Calculated properties

HSE06 with r²SCAN's spin-orbit shift predicts that AlOCl/SnSe$_{2}$ bilayer has a calculated bandgap of SnSe$_{2}$ of 1.45 eV and a calculated bandgap of AlOCl of 7.51 eV. HSE06 with r²SCAN's spin-orbit shift gives WSTe on ZrSSe (remark: unreliable, as it has next to no gap) a calculated bandgap of ZrSSe of 1.38 eV and a calculated bandgap of WSTe of 1.65 eV. HSE06 with r²SCAN's spin-orbit shift predicts that GeSe on phosphorene has a calculated bandgap of phosphorene of 1.55 eV and a calculated bandgap of GeSe of 1.82 eV. HSE06 with r²SCAN's spin-orbit shift predicts that Mg(OH)$_{2}$/SnSe$_{2}$ bilayer (remark: unreliable, as it has next to no gap) has a calculated bandgap of SnSe$_{2}$ of 1.45 eV and a calculated bandgap of Mg(OH)$_{2}$ of 4.69 eV. HSE06 with r²SCAN's spin-orbit shift predicts that HgI$_{2}$/PtSe$_{2}$ bilayer has a calculated bandgap of PtSe$_{2}$ of 1.74 eV and a calculated bandgap of HgI$_{2}$ of 2.56 eV. HSE06 with r²SCAN's spin-orbit shift gives LaOCl/MoO$_{3}$ bilayer a calculated bandgap of MoO$_{3}$ of 3.04 eV and a calculated bandgap of LaOCl of 5.90 eV. HSE06 with r²SCAN's spin-orbit shift gives CaFI/WSeTe bilayer a calculated bandgap of WSeTe of 1.49 eV and a calculated bandgap of CaFI of 5.25 eV. HSE06 with r²SCAN's spin-orbit shift gives PtSeTe on WSi2N4 a calculated bandgap of WSi$_{2}$N$_{4}$ of 2.73 eV and a calculated bandgap of PtSeTe of 1.13 eV. HSE06 with r²SCAN's spin-orbit shift gives CdBr$_{2}$/Mo$_{0.75}$W$_{0.25}$Te$_{2}$ bilayer a calculated bandgap of Mo$_{0.75}$W$_{0.25}$Te$_{2}$ of 1.33 eV and a calculated bandgap of CdBr$_{2}$ of 4.38 eV. HSE06 with r²SCAN's spin-orbit shift gives HfSeS on PtSTe a calculated bandgap of PtSTe of 1.23 eV and a calculated bandgap of HfSeS of 1.41 eV. HSE06 with r²SCAN's spin-orbit shift predicts that Mo$_{0.75}$W$_{0.25}$Se$_{2}$/WSSe bilayer has a calculated bandgap of WSSe of 1.90 eV and a calculated bandgap of Mo$_{0.75}$W$_{0.25}$Se$_{2}$ of 1.78 eV. HSE06 with r²SCAN's spin-orbit shift predicts that PtTeSe/WSSe bilayer has a calculated bandgap of WSSe of 1.90 eV and a calculated bandgap of PtTeSe of 1.13 eV. HSE06 with r²SCAN's spin-orbit shift predicts that WSi$_{2}$N$_{4}$/Mo$_{0.75}$W$_{0.25}$Se$_{2}$ bilayer has a calculated bandgap of Mo$_{0.75}$W$_{0.25}$Se$_{2}$ of 1.78 eV and a calculated bandgap of WSi$_{2}$N$_{4}$ of 2.73 eV. HSE06 with r²SCAN's spin-orbit shift gives ZrSe2 on MoS2 a calculated bandgap of MoS$_{2}$ of 2.07 eV and a calculated bandgap of ZrSe$_{2}$ of 1.08 eV. HSE06 with r²SCAN's spin-orbit shift predicts that MgBr$_{2}$/In2Se3-oct bilayer has a calculated bandgap of In$_{2}$Se$_{3}$-oct of 1.50 eV and a calculated bandgap of MgBr$_{2}$ of 5.90 eV. HSE06 with r²SCAN's spin-orbit shift predicts that BiTeBr/PtSSe bilayer has a calculated bandgap of PtSSe of 2.11 eV and a calculated bandgap of BiTeBr of 1.41 eV. HSE06 with r²SCAN's spin-orbit shift predicts that SrFI/phosphorene bilayer has a calculated bandgap of phosphorene of 1.55 eV and a calculated bandgap of SrFI of 5.42 eV. HSE06 with r²SCAN's spin-orbit shift predicts that MgPSe$_{3}$/HfS$_{2}$ bilayer has a calculated bandgap of HfS$_{2}$ of 2.01 eV and a calculated bandgap of MgPSe$_{3}$ of 3.04 eV. HSE06 with r²SCAN's spin-orbit shift gives PtS$_{2}$/In2Se3-oct bilayer a calculated bandgap of In$_{2}$Se$_{3}$-oct of 1.50 eV and a calculated bandgap of PtS$_{2}$ of 2.62 eV. HSE06 with r²SCAN's spin-orbit shift predicts that PdSe$_{2}$/WS$_{2}$ bilayer has a calculated bandgap of WS$_{2}$ of 2.04 eV and a calculated bandgap of PdSe$_{2}$ of 2.25 eV. HSE06 with r²SCAN's spin-orbit shift predicts that Ca(OH)$_{2}$/Cu$_{2}$WS$_{4}$ bilayer has a calculated bandgap of Cu$_{2}$WS$_{4}$ of 2.48 eV and a calculated bandgap of Ca(OH)$_{2}$ of 5.13 eV. HSE06 with r²SCAN's spin-orbit shift gives WSSe/Mo$_{0.25}$W$_{0.75}$S$_{2}$ bilayer a calculated bandgap of Mo$_{0.25}$W$_{0.75}$S$_{2}$ of 2.05 eV and a calculated bandgap of WSSe of 1.90 eV. HSE06 with r²SCAN's spin-orbit shift predicts that Mo$_{0.25}$W$_{0.75}$S$_{2}$/In2Se3-oct bilayer has a calculated bandgap of In$_{2}$Se$_{3}$-oct of 1.50 eV and a calculated bandgap of Mo$_{0.25}$W$_{0.75}$S$_{2}$ of 2.05 eV. HSE06 with r²SCAN's spin-orbit shift gives ZrNCl on TiNBr a calculated bandgap of TiNBr of 1.60 eV and a calculated bandgap of ZrNCl of 2.88 eV.